hawleyite (cadmium sulfide), N dopant on a S site (NS) | r²SCAN (remark: this charge state isn't settled) | QTAIM charge of the N atom with the defect in the +3 charge state -1.19 e | QTAIM charge of the N atom with the defect in the +2 charge state -1.10 e | QTAIM charge of the N atom with the defect in the 0 charge state -1.14 e | QTAIM charge of the N atom with the defect in the -1 charge state -1.36 e
bixbyite indium oxide, N interstitial (Nᵢ) | r²SCAN | QTAIM charge of the N atom with the defect in the +3 charge state 0.47 e | QTAIM charge of the N atom with the defect in the +2 charge state 0.14 e | QTAIM charge of the N atom with the defect in the +1 charge state -0.21 e | QTAIM charge of the N atom with the defect in the 0 charge state -0.58 e
H-terminated 4H-SiC(0001̄), neutral N atom on Si's site, slab area 0.98 nm² per cell | r2SCAN+rVV10 (remark: includes a rearrangement of the surface; the dopant has lost some of that site's bonds; charges from the smooth valence density) | Bader charge of the N atom (in the second atomic layer) -0.86 e | Bader charge of the N atom (in the fourth atomic layer) -0.71 e
cristobalite-like germanium diselenide (I4̄2d), N dopant on a Se site (NSe) | r2SCAN+rVV10 | QTAIM charge of the N atom with the defect in the -1 charge state -1.40 e
hexagonal La2O3 (P-3m1), interstitial N | r²SCAN (remark: the guest may have taken a host atom's site) | QTAIM charge of the N atom with the defect in the -3 charge state -1.83 e
monoclinic As2Se3 (P21/c), interstitial N | r2SCAN+rVV10 | QTAIM charge of the N atom with the defect in the -1 charge state -1.28 e
Cu2O (Pn-3m), interstitial N | r²SCAN (remark: this charge state isn't settled) | QTAIM charge of the N atom with the defect in the +1 charge state -0.95 e | QTAIM charge of the N atom with the defect in the 0 charge state -1.07 e | QTAIM charge of the N atom with the defect in the -1 charge state -1.12 e | QTAIM charge of the N atom with the defect in the -2 charge state -1.20 e
3C-silicon carbide, N dopant on a C site (NC) | r²SCAN | QTAIM charge of the N atom with the defect in the +1 charge state -2.37 e
N on O's site in a stack of orthorhombic Hf0.5Zr0.5O2 between W(001) electrodes with 6.0 more O per nm², electrode plane in contact with the oxide, interface 1, first shell of 1 W + 2 Zr, defect coverage 7.5×10¹³ cm⁻² | LAK (remark: one site in one model; the defect moves or rebonds away from this site; includes another atom's leaving its site) | net atomic charge of N from Bader analysis -1.58 e